Simulation summary

When the (11-20) surface of Bh CoPt (space group P-6m2) (5.4 Å film) is calculated with DFT-LDA, the net magnetic moment μ is 1.1 μ_B/atom.

We ran GGA-PBEsol on a (001) slab of C49 titanium disilicide (space group Cmcm, #63) (3.6 Å thin film) and found that its density of states N(E) averaged over approximately EF ± 0.2 eV is 0.707 states/eV per atom.

We ran r²SCAN on the (10-10) surface of Sc2InN3 (space group P-3m1) (5.6 Å film) and found that its work function Φ is 2.8 eV.

We ran DFT-LDA on a neutral sulfur antisite on the palladium site in orthorhombic palladium disulfide (space group Pbca, #61) (Pd-rich environment, 24 atoms per supercell) (remark: doubtful: it includes the strain energy of another functional's geometry) and found that its formation energy is 2.3 eV.

When a (110) slab of Al₂MnCu (space group P4/mmm, #123) (5.9 Å thin film) is calculated with DFT-LDA (remark: doubtful: it includes the strain energy of another functional's geometry), the surface energy is 1.8 J m⁻².

When gallium at the silicon position in willemite-II trisilicon tetranitride (1 in every 12 substituted) is calculated with GGA-PBEsol (remark: doubtful: it includes the strain energy of another functional's geometry), the substitution energy E_sub is 3.0 eV.

We ran GGA-PBE on neutral hydrogen at an interstitial site in HfW₅N₆ (space group P-31m, #162) (supercell of 36 atoms) and found that its largest host-atom relaxation distance is 0.098 Å.

We ran GGA-PBE on AlGa₃PAs₂Sb (space group Cm, #8) and found that its longitudinal sound speed in the polycrystalline material is 4.941 km/s, its polycrystalline transverse sound velocity is 2.899 km/s and its elastic Debye temperature θD is 329.7 K.

We ran r²SCAN on a neutral vacancy on the oxygen sublattice (site 2 of 6) in Hf₃ZrO₈ (space group Amm2, #38) (24-atom supercell, referenced to the pure elements) (remark: doubtful: it includes the strain energy of another functional's geometry) and found that its formation energy is 6.7 eV.

We ran MACE-MPA-0 (machine-learned potential) on Zn2CdHgS4 (space group P-42m) and found that its shear modulus (VRH average) is 22.82 GPa, its E_Hill is 60.61 GPa, its highest phonon frequency at q = 0 for the cell used in the calculation is 284.8 cm⁻¹, its ΔE_mix vs. P-43m CdHg₃S₄ and P-43m Zn₃CdS₄ is 7.061 meV/atom, its ν_VRH is 0.328 and its longitudinal sound speed in the polycrystalline material is 4.175 km/s.

When Pb₂NiWO₆ (lead nickel tungstate) (space group Fm-3m, #225) is calculated with HSE, the net magnetic moment μ is 0.2 μ_B/atom.

We ran GGA-PBE on a (11-20) slab of NiFe (space group R-3m, #166) (6.3 Å thin film) and found that its work function Φ is 4.2 eV.

When Zn2Cd2S3Se (space group Amm2) is calculated with GGA-PBE, the mean nearest-neighbour (NN) distance of cadmium for a coordination number of 4 is 2.578 Å.

We ran r²SCAN on a neutral tungsten antisite on the germanium site in WGe₂SiO₈ (space group Immm, #71) (24-atom supercell, referenced to the pure elements) (remark: doubtful: it includes the strain energy of another functional's geometry) and found that its formation energy is 0.0 eV.

We ran GGA-PBEsol on a neutral yttrium antisite on the potassium site in KYOS (space group Pmm2, #25) (32-atom supercell, referenced to the pure elements) and found that its formation energy is -0.3 eV.

When SnGe4C (space group P3m1) is calculated with GGA-PBEsol, the lattice parameter a is 3.857 Å, the lattice constant c is 9.739 Å, the density is 5.576 g/cc, the ⟨dNN⟩ is 2.262 Å and the closest atom–atom distance is 1.967 Å.

When HfZrC₂ (space group R-3m, #166) is calculated with GGA-PBEsol, the volume per atom is 12 A^3/atom.

We ran GGA-PBEsol on Al₃GaP₄ (space group P-43m, #215) and found that its computed widest DOS gap near the Fermi level EF is 1.493 eV and its computed electronic gap between occupied and empty levels is 1.493 eV.

When bulk TiO2 (rutile, P42/mnm) is measured, the smallest direct gap is 3.2 eV. We ran HSEsol on the (100) surface of rutile TiO2 (space group P42/mnm) (11.5 Å film) and found that its computed smallest valence-to-conduction band gap at the same k-point is 3.608 eV.

When a (101) slab of Ce₂BiO₂ (space group I4/mmm, #139) (3.8 Å thin film) is calculated with GGA-PBEsol, the net magnetic moment μ is 0.2 μ_B/atom.

We ran PBE+D3(BJ) on a sheet of 2H-PbI2 (space group P-3m1) (3 layers) and found that its average electron effective mass is 0.25 m_0.

We ran GGA-PBE on the (11-20) surface of PbHCl (space group P63/mmc) (7.8 Å film) and found that its computed E_gap is 1.0 eV.

We ran r²SCAN on HfZrN (space group Cmmm, #65) and found that its volume per atom is 16 A^3/atom.

We ran GGA-PBEsol on a (001) slab of MoSi2-type Au₂Al (4.4 Å thin film) and found that its ⟨dNN⟩ is 2.736 Å, its film thickness measured between the outermost atomic centers is 2.783 Å and its closest atom–atom distance is 2.736 Å.